DFT results

formula, space group, system, theory, remark, result
Au2RhSc3, P4/mmm, "(101) slab, 9.4 Å thick", r²SCAN+SOC, doubtful, N(E) within ~0.2 eV of EF 0.758 states/eV per atom
Nb5Ta4, P-3m1, "(10-10) slab, 8.0 Å thick", HSE06 hybrid DFT, -, N(E) within ~0.2 eV of EF 0.950 states/eV per atom
Cu2AgAu2Pd2, C2/m, "(001) slab, 11.8 Å thick", r²SCAN+SOC, -, N(E) within ~0.2 eV of EF 0.301 states/eV per atom
FeSi-type AlPd, -, "(110) slab, 13.7 Å thick", HSE06 hybrid DFT, -, N(E) within ~0.2 eV of EF 0.285 states/eV per atom
SnZr3N, Cmcm, -, DFT (PBEsol), -, N(E) within ~0.2 eV of EF 0.455 states/eV per atom; arithmetic mean of the Voigt and Reuss shear moduli 69.68 GPa; isotropic Young's modulus in the Voigt–Reuss–Hill (VRH) scheme 180.4 GPa; Hill-averaged Poisson ratio 0.295; vL (polycrystal) 5.634 km s⁻¹; S-wave velocity of the polycrystalline material 3.040 km s⁻¹
Sn3Cu2, R-3c, "(0001) slab, 10.5 Å thick", DFT-LDA, -, N(E) within ~0.2 eV of EF 0.507 states/eV per atom
CuCaBaO3, C2/m, "(100) slab, 6.2 Å thick", HSE06 hybrid DFT, -, N(E) within ~0.2 eV of EF 0.085 states/eV per atom
Zn5NbZr4, P4/mmm, -, HSEsol, -, N(E) within ~0.2 eV of EF 0.333 states/eV per atom
RuMnCaSi2, I-4m2, "(100) slab, 7.9 Å thick", DFT (PBEsol), -, N(E) within ~0.2 eV of EF 0.676 states/eV per atom; electron spin polarization in an energy window around EF -22.73 %; maximum site-projected spin moment 3.103 μ_B
CuPdV3, I4mm, -, HSEsol, -, N(E) within ~0.2 eV of EF 0.545 states/eV per atom
In2PdIrMg4, P-6m2, "(11-20) slab, 6.9 Å thick", DFT-LDA, doubtful, N(E) within ~0.2 eV of EF 0.590 states/eV per atom
GaZn4Ca5, P4/mmm, -, DFT (PBEsol), -, N(E) within ~0.2 eV of EF 0.629 states/eV per atom
RhNi2Al3, P4/mmm, "(101) surface, 13.8 Å film", TM, -, N(E) within ~0.2 eV of EF 0.452 states/eV per atom
Nb2CoNi3, P63/mmc, "(10-10) surface, 8.2 Å film", DFT (PBEsol), -, N(E) within ~0.2 eV of EF 1.410 states/eV per atom; electron spin polarization in an energy window around EF -0.97 %; maximum site-projected spin moment 0.307 μ_B
PdBaP, P6_3/mmc, "(11-20) slab, 8.3 Å thick", r2SCAN meta-GGA, -, N(E) within ~0.2 eV of EF 0.726 states/eV per atom
CoTiSi4, R-3m, "(11-20) slab, 5.4 Å thick", DFT (PBEsol), -, N(E) within ~0.2 eV of EF 0.613 states/eV per atom
BiY4Mg3, R-3m, "(11-20) slab, 5.3 Å thick", r2SCAN meta-GGA, -, N(E) within ~0.2 eV of EF 1.141 states/eV per atom
NiTiSi2, -, "(100) surface slab, ~11 Å thick, indexed on the ordered crystal's axes, outermost Ti replaced by Ta", HSE06 hybrid DFT, -, N(E) within ~0.2 eV of EF 0.374 states/eV per atom
WMoRu6, P-3m1, "(0001) surface, 8.6 Å film", HSE06 hybrid DFT, -, N(E) within ~0.2 eV of EF 0.756 states/eV per atom
RhMnZr2, -, "(110) surface slab, around 11 angstroms thick, outermost manganese swapped out for nickel", optB88-vdW, -, N(E) within ~0.2 eV of EF 0.565 states/eV per atom
LaO3, Cmcm, -, DFT-LDA, -, N(E) within ~0.2 eV of EF 0.182 states/eV per atom
Zr2TaGe2, P4/mbm, "(101) surface, 9.9 Å film", r²SCAN+SOC, -, N(E) within ~0.2 eV of EF 0.597 states/eV per atom
CrMoV2, Fm-3m, "(110) slab, 8.4 Å thick", DFT-LDA, -, N(E) within ~0.2 eV of EF 1.121 states/eV per atom
MnWTa2, Fm-3m, -, PBEsol+SOC, -, N(E) within ~0.2 eV of EF 0.620 states/eV per atom
Cu2Pd3, P4/mmm, -, optB88-vdW, -, N(E) within ~0.2 eV of EF 0.934 states/eV per atom
AlCuZr, P-62m, "(10-10) slab, 22.7 Å thick", BEEF-vdW, -, N(E) within ~0.2 eV of EF 0.649 states/eV per atom
CrB-type ScSi, Cmcm, "(100) surface, 9.9 Å film", vdW-DF3-opt2, -, N(E) within ~0.2 eV of EF 0.849 states/eV per atom
IrAl3, Cmcm, -, v2-sregTM, -, N(E) within ~0.2 eV of EF 0.219 states/eV per atom
La2Sb, P4/nmm, "(101) slab, 16.4 Å thick", mBEEF, -, N(E) within ~0.2 eV of EF 1.181 states/eV per atom
TiAlN, I-4m2, "(100) surface, 6.2 Å film", rMS-RPBEl, -, N(E) within ~0.2 eV of EF 0.437 states/eV per atom
CuAg3La4, P4/mmm, "(110) slab, 5.2 Å thick", DFT (PBEsol), -, N(E) within ~0.2 eV of EF 1.549 states/eV per atom
Al4CuNi2Pt, P4mm, "(110) slab, 8.2 Å thick", SG4, -, N(E) within ~0.2 eV of EF 0.460 states/eV per atom